Simulation summary

When Al2 In5 Sb7 (space group No. 119) is calculated with PET-OMat-S (machine-learned potential), the min. optical phonon freq. at Γ (imag. as negative) is 28.37 cm^-1.
We ran DFT-r2SCAN on As1 Bi3 Sn2 Zn2 (space group No. 5) and found that its min. optical phonon freq. at Γ (imag. as negative) is 36.37 cm^-1.
We ran DFT-r2SCAN on CaZn4S5 (space group I-4m2) (on the lattice of CaZn4Se5) and found that its min. optical phonon freq. at Γ (imag. as negative) is 49.01 cm^-1, its average electronic part of the relative permittivity is 5.050, its n_∞ (orientational average) is 2.247 and its n_e − n_o is -0.021.
We ran MACE-MPA-0 (machine-learned potential) on Al3 B1 Sb4 (space group No. 160) (external pressure of 1.5 GPa) and found that its min. optical phonon freq. at Γ (imag. as negative) is 41.99 cm^-1.
We ran PET-OMat-S+D3(BJ) (machine-learned potential) on Al3 Ga5 Se7 Te1 (space group No. 156) ((0001) biaxial strain, ε_∥ = -2.25%, ε_⊥ = 0) and found that its min. optical phonon freq. at Γ (imag. as negative) is 13.84 cm^-1.
We ran PET-OMAD-S (machine-learned potential) on Ga1 Li2 Mg1 (space group No. 225) and found that its min. optical phonon freq. at Γ (imag. as negative) is 148.9 cm^-1.
We ran DFT-r2SCAN on In2 Ti1 Zn1 (space group No. 123) (at the lattice parameters of ScZnIn₂) (remark: doubtful: differences from other cells or methods may come from unequal k-meshes, smearings or other settings) and found that its min. optical phonon freq. at Γ (imag. as negative) is 79.80 cm^-1.
We ran PET-OMat-S (machine-learned potential) on Mn2N (space group Pnnm) and found that its min. optical phonon freq. at Γ (imag. as negative) is 153.5 cm^-1.